At the LC-ωPBE-D3(BJ)/SMD//B3LYP-D4 level, H₃PO₄ attack on a Ga(OH)₂(H₂O)-PH₂ cluster representing GaP with Ga–P bond rupture in aqueous medium (plus 2 explicit H2O, etchant conc. 1 M, route beginning with attachment of the incoming group to the metal) (remark: this method missed its lab check; the metal has fewer neighbors than in many solids, so may react far more easily than its film; the metal may hold too few waters; ωB97M-V's barriers on metals are below measured ones) shows a Δ‡G at 25 °C (greatest increase from the reactants or any preceding local minimum) of 51.6 kJ mol⁻¹ and a log10 of the per-bond transition state theory rate in s⁻¹ at 25 °C in 1 M etchant of 3.7.

At the r2SCAN level, a self-supporting film (orientation (110), thickness 2.29 nm) of OsSi [Pm3̄m] (11-layer slab at 300 K, current in the [001] direction, from site projections within atomic spheres) shows a fraction of the ballistic conductance carried by layer 1 from the top (Os/Si) of 18.8 %, a fraction of the ballistic conductance carried by layer 2 from the top (Os/Si) of 8.4 %, a fraction of the ballistic conductance carried by layer 3 from the top (Os/Si) of 7.7 %, a fraction of the ballistic conductance carried by layer 4 from the top (Os/Si) of 6.2 %, a fraction of the ballistic conductance carried by layer 5 from the top (Os/Si) of 6.0 % and a fraction of the ballistic conductance carried by layer 6 from the top (Os/Si) of 6.1 %.

According to TASK, N_O near the a-Al₂O₃/a-InGaZn₄O₇ interface (6.4 Å deep in the a-InGaZn₄O₇ layer measured from interface 1, bonded to 1 Ga, 1 In and 2 Zn) (remark: one site in one model; a nearby site is lower; a lower state of another sort isn't counted; includes a wider rearrangement of the stack; not converged with the cell's size; the same calculation in HSE06 missed its lab check) has an effective electron correlation energy, U_eff, of the defect in charge state +4 of -1.45 eV.

At the HSE06 on r2SCAN+rVV10 geometries level, ZrO₂ (polar orthorhombic Pca2₁) doped with Ga on 6.25% of the cation sublattice and charge-balanced by vacancies on 1.56% of O sites ((001) film, equibiaxial strain +2%, one SQS realization (Zr₃₀Ga₂O₆₃), lowest unconstrained path found for polarization switching in 32 f.u.) (remark: not checked against measurements) shows a transition-state energy for polarization switching, relative to the initial polar state of 51.4 meV per formula unit.

At the RPBE level, Bi_3 cluster on the clean RuO₂(110) surface (lowest-lying isomer found, unreacted with the support) (remark: the same calculation in r2SCAN+rVV10 missed its lab check; the slab's magnetism may be an artefact) shows a binding energy per atom relative to isolated adatoms (positive = bound) of 0.49 eV, a detachment energy of one atom to an isolated adatom of 0.38 eV and an energy released per atom on forming the adsorbed cluster from free gas-phase atoms (positive if exothermic) of 2.20 eV.

According to transition-state theory on rev-vdW-DF2//r2SCAN+rVV10, the ligand transfer F* + SiCl4 → Cl* + SiFCl3, which hands Cl to a top Hf atom (originally bonded to 6 F; already with 2 Cl in place of as many F) on (100) HfF₄ (A = 1.52 nm² per surface cell) (remark: r2SCAN+rVV10 missed its lab check on barriers) has a log10 r (r in s⁻¹ per free site) from the gas phase at 1 Torr, 150 °C of -14.4, a log10 r (r in s⁻¹ per free site) from the gas phase at 1 Torr, 250 °C of -11.6, a log10 r (r in s⁻¹ per free site) from the gas phase at 1 Torr, 350 °C of -9.7, a common logarithm of the elementary-step rate constant in s⁻¹ at 150 °C, referenced to the adsorbed state of -6.2, a common logarithm of the elementary-step rate constant in s⁻¹ at 250 °C, referenced to the adsorbed state of -3.0 and a common logarithm of the elementary-step rate constant in s⁻¹ at 350 °C, referenced to the adsorbed state of -0.8.

At the PBEsol level, wurtzite AlN co-doped with 25% Mg and 25% Hf on the cation sublattice, with the dopants filling adjacent basal planes one after another (variable-cell relaxation to zero stress, Al₂₄Mg₁₂Hf₁₂N₄₈ supercell) (remark: not checked against measurements) shows a cell parameter a of 3.270 Å and a unit-cell edge c of 5.230 Å.

At the PBEsol level, the tetragonal P42/nmc phase of Hf₀.₅Zr₀.₅O₂ with Sr on 3.12% of the cation sublattice, 1.56% of O sites vacant for charge compensation and a further 3.12% vacant without compensation (0 GPa, Zr₁₆Hf₁₅SrO₆₁ quasirandom supercell, single configuration) (remark: not checked against measurements; the tetragonal cell is distorted, and is tetragonal only on average) shows a shortest edge length of the pseudo-cubic unit cell of 5.084 Å, a middle pseudocubic lattice parameter of 5.087 Å and a largest pseudocubic lattice parameter of 5.136 Å.

At the DD-PBE0 on HSE06 geometries level, a Ca–F defect pair (CaAl–FO) in sapphire (Al₂O₃) (charge +2, spin 1, about C1 symmetry, nucleus: Ca with 1 F at 2.10 Å and 5 O at 2.14 to 2.28 Å, part of the defect, 4.06 Å from the atom with the most spin) shows a Voronoi spin population of the atom of 0.026 electrons.

According to PBEsol ΔSCF on HSE06 geometries, a Si atom (bonded to 3 O at 1.61 to 1.72 Å and 1 C at 1.79 Å; 3.0 Å from the defect's centre; 0.4 Å into the amorphous SiO2 from the interface) at Si on C's site (charge +2; 2.6 Å into the 4H-SiC from the interface) in a stack of SiO2 on 4H-SiC(11-20) (remark: atoms' shifts narrowly missed their lab check; one small model of the interface; includes a wider rearrangement of the stack; atoms move off their sites; the frozen core made Si's shifts 12% too large in test molecules; not converged with the cell's size) has a Si 2p BE shift vs. the same atom without the defect of 3.08 eV and an initial-state Si 2p binding energy shift relative to the same atom in the defect-free structure of 2.63 eV.

At the optB88-vdW//rev-vdW-DF2 level, Rh(PF₃) on the Si-terminated RhSi(011) surface (MnP type, axes b < a < c) with a precoverage of 15.2 Si per nm² (lateral cell area: 1.58 nm²) (remark: the same calculation in rev-vdW-DF2 missed its lab check on clean surfaces) shows a ΔE_form (ref. Rh(s), HF(g), PH₃(g), H₂(g)) of -3.89 eV and a coverage-induced change in adsorption energy from the clean surface (positive if weaker) of -1.14 eV.

According to r2SCAN, AsB [F4̄3m] (tensile axis [100], superimposed isotropic tension held at 2 GPa, remaining stresses relaxed, with the hydrostatically expanded crystal as the stress and strain reference) has a tensile Cauchy stress σ at a strain of 1% of 2.57 GPa, a tensile Cauchy stress σ at a strain of 2.5% of 6.41 GPa, a tensile Cauchy stress σ at a strain of 5% of 12.7 GPa, a tensile Cauchy stress σ at a strain of 7.5% of 18.7 GPa, a tensile Cauchy stress σ at a strain of 10% of 24.4 GPa and a tensile Cauchy stress σ at a strain of 12.5% of 29.7 GPa.

At the rev-vdW-DF2 level, AlI₃ on Al/Ir-terminated IrAl(110) with 9.8 preadsorbed F atoms/nm² (lateral cell area: 1.02 nm²) (remark: this method missed its lab check on clean surfaces; the surface itself rearranges; the layer rearranges into a higher form than its reference, and a lower one may exist; an adsorbate has partly split; it may split as it lands; a ligand has nearly left the adsorbed molecule; the layer has a lower arrangement that the search missed; the search may have missed a lower arrangement of the layer; may include a further rebuilding of the surface) shows a binding energy to the surface (negative if bound) of -3.44 eV.

At the r2SCAN+rVV10 level, a Pca2_1 Hf₀.₅Zr₀.₅O₂ (001) slab in vacuum (6 cation layers) (polar axis c, Hf and Zr in alternating planes, 1×2 cell, with 2 OH⁻ on the positive face and 2 H⁺ on the negative face, doped with 2 Sc for Hf and 1 O vacancy per 53 Å² cell, dopants in the middle layers) (remark: not checked against measurements) shows a mean Sc ECoN of 5.7, an average length of the bonds formed by scandium of 2.132 Å, an avg. Sc partial charge (Bader) of 2.11 e, a smallest scandium–scandium spacing of 3.34 Å, a min. V_O–Sc spacing of 2.01 Å and an average change in bond vectors far from the dopants of 0.14 Å.

At the HSE06 level, an As–P defect pair (AsGe–PGe) in diamond-cubic Ge [Fd3̄m] (total magnetic moment 0 μB for q = +2 and 1 μB for q = +1) (remark: the pair isn't bound at some charges) shows a trap level Et − Ev (+2/+1) of 0.23 eV and a trap depth Ec − Et (+2/+1) of 0.56 eV.

At the r2SCAN level, an O atom (bonded to 1 In and 3 Zn; 3.09 Å from the defect) at an O vacancy (charge +2; the missing O was bonded to 2 In and 2 Zn; nearest metals Zn at 2.0 Å, In at 2.4 Å, Zn at 2.6 Å, In at 2.9 Å and Zn at 3.3 Å) in amorphous ternary oxide containing indium and zinc in a mole ratio of 1 to 5 (remark: such values missed their lab check; a learned potential made the glass) shows a ¹⁷O quadrupolar coupling constant C_Q of 2.26 MHz and an asymmetry parameter η of the electric field gradient tensor of 0.17.

According to HSE06 on r2SCAN geometries, an In atom (bonded to 6 O at 2.10 to 2.37 Å) in In-Ga-Zn oxide (amorphous, 3:2:1 metal atomic ratio) (defect-free, melt-quenched sample 3) (remark: such values missed their lab check, which had only other elements; a learned potential made the glass) has a ¹¹⁵In NQCC (C_Q) of 158 MHz.

According to RPBE ΔSCF on r2SCAN+rVV10 geometries, an O atom (in ClMoO2; bonded to Mo, and to Ni of the surface) of reacted MoO2Cl2 (split into ClMoO2 (on Ni) and Cl (on Ni)) on pristine Ni(111) (adsorbed at an areal density of 1.20/nm²) (remark: not checked against measurements; other products may be lower) has an O 1s binding energy shift relative to O bonded to Mo in gas-phase MoO₂Cl₂ (work function of the adsorbate-free surface added) of -3.27 eV.

At the B3LYP-D4/C-PCM level, the third intermediate in the aqueous cleavage of the Si-O bond of Si(NH2)2(OH)-OSiH3 (a cluster model of silicon oxynitride) by HF2⁻ with NH4⁺ (3 further explicit waters, etchant at 1 mol/L, its parts already together, associative path; at this point: adduct) shows a Si–O_LG distance (LG: leaving group) of 1.744 Å.

According to r2SCAN, a Ti–Y defect pair (TiHf–YHf) in m-HfO₂ (net charge -1 e) (remark: such values missed their lab check, which had only other elements) has a Hf 4f binding energy shift relative to defect-free bulk in the initial-state approximation (single atom 3.1 Å from the defect centre) of -0.17 eV and a Hf 4f binding energy shift relative to defect-free bulk in the initial-state approximation (single atom 4.2 Å from the defect centre) of -0.29 eV.

At the r2SCAN on HSE06 geometries level, a Hf–Zr defect pair (HfSi–ZrSi) in alpha-quartz O₂Si [P3₂21] (charge +1, spin 1/2, about C1 symmetry, nucleus: Zr with 6 O at 1.90 to 2.82 Å, part of the defect, 2.19 Å from the atom with the most spin) shows a ⁹¹Zr nuclear quadrupole coupling constant (NQCC) of -63.0 MHz and a Voronoi spin population of the atom of -0.020 electrons.

According to HISS, an O vacancy near the interface of amorphous SiO2 on monolayer MoS2 (6.1 Å into the amorphous SiO2 from interface 1, at a site bonded to 2 Si) (remark: one site in one model; a metastable level in HSE06; the same calculation in HSE06 missed its lab check) has a trap energy above the valence band of 1L MoS₂, +2/+1 transition of 0.76 eV and a trap energy above the valence band of 1L MoS₂, +1/0 transition of 0.19 eV.

At the DD-RSH-CAM level, interstitial Cr in HfZrO4 [P-1] (an ordered alloy) (remark: a lower state may be missing; less sure for a partly filled d or f shell; this method missed its lab check) shows a trap level Et − Ev (+1/0) of 5.60 eV, a trap depth Ec − Et (+1/0) of 0.93 eV, a trap level Et − Ev (0/-1) of 6.09 eV and a trap depth Ec − Et (0/-1) of 0.44 eV.

At the PBEsol level, S randomly substituted for Si in Si₂Ti [Fddd] (concentration 4% on the silicon sublattice, 2.9 per 100 sites overall) shows a density of 4.20 g cm⁻³ and a volume change relative to the perfect crystal with the same number of lattice sites (uncertainty at least 0.5 percentage points) of -0.1 %.